First-principles data

B3 ZnO
functional: r2SCAN shifted to the HSE06 gap
direct optical absorption coefficient α at λ = 589 nm: 0.00 per μm
ideal solar conversion efficiency of a 0.5 micron thick PV cell without phonon-assisted absorption: 14.2 %

Sr2BiInO6 (Pn-3, No. 201)
functional: r2SCAN shifted to the HSE06 gap
direct optical absorption coefficient α at λ = 589 nm: 0.00 per μm
ideal solar conversion efficiency of a 0.5 micron thick PV cell without phonon-assisted absorption: 7.6 %

PtSnTe (P2_13, No. 198)
functional: r2SCAN shifted to the HSE06 gap+SOC
direct optical absorption coefficient α at λ = 589 nm: 54 per μm
ideal solar conversion efficiency of a 0.5 micron thick PV cell without phonon-assisted absorption: 3.4 %

CeRhTe (F-43m)
functional: r2SCAN shifted to the HSE06 gap
direct optical absorption coefficient α at λ = 589 nm: 13 per μm
ideal solar conversion efficiency of a 0.5 micron thick PV cell without phonon-assisted absorption: 24.9 %

Rb2BiNpO6 (Fm-3m, No. 225)
functional: r2SCAN shifted to the HSE06 gap+SOC
direct optical absorption coefficient α at λ = 589 nm: 0.00 per μm
ideal solar conversion efficiency of a 0.5 micron thick PV cell without phonon-assisted absorption: 10.7 %

NaLiMgSi (F-43m, No. 216)
functional: r2SCAN shifted to the HSE06 gap
direct optical absorption coefficient α at λ = 589 nm: 10 per μm
ideal solar conversion efficiency of a 0.5 micron thick PV cell without phonon-assisted absorption: 2.1 %